Simulation summary

r²SCAN+rVV10 gives a single W adatom on Cu(100) under 3% of biaxial tension (remark: this method missed its lab check on metal adatoms; the adatom is metastable, as it's lower once it enters or rearranges the surface; functionals disagree on its spin) a ΔE_ads from the free atom (negative = exothermic) of -3.601 eV.